According to LAK + Landauer transport, carbon incorporated interstitially at the boundary between (101) twins in the C54 phase of TiSi2 (2.49 solute atoms per nm², axes named a < b < c) (remark: the same calculation in r2SCAN missed its lab check on pure metals' clean boundaries; may not be converged) has a specific resistance added to the clean boundary's of 0.426 fΩ m², a specific resistance of 1.39 fΩ m², a mean electron reflection probability of 47.4 % and a Landauer conductance per area of 0.3406 ×10¹⁵ S/m².
At the r2SCAN + Landauer transport level, S at the (21-31) twin boundary in hcp Ru (interstitial, 1.07 solute atoms per nm²) (remark: this method missed its lab check on pure metals' clean boundaries; may not be converged) shows a specific resistance added to the clean boundary's of -0.010 fΩ m², a specific resistance of 0.758 fΩ m², a mean electron reflection probability of 53.5 % and a Landauer conductance per area of 0.7059 ×10¹⁵ S/m².
At the r2SCAN + Landauer transport level, Ag at the Σ3 (110) twist grain boundary in bcc Mo (substituting for Mo, 4.75 solute atoms per nm²) (remark: this method missed its lab check on pure metals' clean boundaries; may not be converged) shows a specific resistance added to the clean boundary's of 0.285 fΩ m², a specific resistance of 1.04 fΩ m², a mean electron reflection probability of 54.7 % and a Landauer conductance per area of 0.5239 ×10¹⁵ S/m².
According to r2SCAN + Landauer transport, the P-doped Σ9 (114)[1-10] symmetric tilt grain boundary in fcc Cu (replacing Cu, 3.69 solute atoms per nm²) (remark: this method missed its lab check on pure metals' clean boundaries; a lower structure may exist; may not be converged) has a specific resistance added to the clean boundary's of 0.266 fΩ m², a specific resistance of 0.384 fΩ m², a mean electron reflection probability of 30.3 % and a Landauer conductance per area of 0.7889 ×10¹⁵ S/m².
According to r2SCAN + Landauer transport, cobalt at a coherent Σ3 (111)[1-10] twin boundary in face-centered cubic iridium (replacing Ir, 3.12 solute atoms per nm²) (remark: this method missed its lab check on pure metals' clean boundaries; what a magnetic solute adds depends strongly on the functional; may not be converged) has a specific resistance added to the clean boundary's of 0.148 fΩ m², a specific resistance of 0.246 fΩ m², a mean electron reflection probability of 31.8 % and a Landauer conductance per area of 1.291 ×10¹⁵ S/m².
According to LAK + Landauer transport, interstitial F at the Σ3 (112)[1-10] symmetric tilt grain boundary in L12 Al3Sc (1.22 at/nm² of solute) (remark: the same calculation in r2SCAN missed its lab check on pure metals' clean boundaries; may not be converged) has a specific resistance added to the clean boundary's of -0.040 fΩ m², a specific resistance of 1.74 fΩ m², a mean electron reflection probability of 49.4 % and a Landauer conductance per area of 0.2838 ×10¹⁵ S/m².
At the r2SCAN + Landauer transport level, Cl at the Σ11 (113)[1-10] symmetric tilt grain boundary in bcc W (interstitial, 3.0 solute atoms per nm²) (remark: this method missed its lab check on pure metals' clean boundaries; the solute changed the boundary's structure; the functionals differ widely on the added resistance; may not be converged) shows a specific resistance added to the clean boundary's of 0.54 fΩ m², a specific resistance of 1.88 fΩ m², a mean electron reflection probability of 61.7 % and a Landauer conductance per area of 0.3280 ×10¹⁵ S/m².
At the r2SCAN + Landauer transport level, Sn substituting for Al at the (211) twin boundary in θ-CuAl2 (1.36 solute atoms per nm²) (remark: this method missed its lab check on pure metals' clean boundaries; may include another fault beside the boundary; may not be converged) shows a specific resistance added to the clean boundary's of 0.004 fΩ m², a specific resistance of 0.918 fΩ m², a mean electron reflection probability of 46.6 % and a Landauer conductance per area of 0.5077 ×10¹⁵ S/m².
According to PBEsol + Landauer transport, Cu substituting for Si at the Σ9 (221)[1-10] symmetric tilt grain boundary of fluorite CoSi2 (2.36 at/nm² of solute) (remark: the same calculation in r2SCAN missed its lab check on pure metals' clean boundaries; may not be converged) has a specific resistance added to the clean boundary's of -0.21 fΩ m², a specific resistance of 1.69 fΩ m², a mean electron reflection probability of 58.1 % and a Landauer conductance per area of 0.3440 ×10¹⁵ S/m².
At the r2SCAN + Landauer transport level, the MnP-type NiSi (111) twin boundary with Cu in place of Ni (2.63 at/nm² of solute) (remark: this method missed its lab check on pure metals' clean boundaries; may not be converged) shows a specific resistance added to the clean boundary's of -0.1 fΩ m², a specific resistance of 1.45 fΩ m², a mean electron reflection probability of 47.1 % and a Landauer conductance per area of 0.3239 ×10¹⁵ S/m².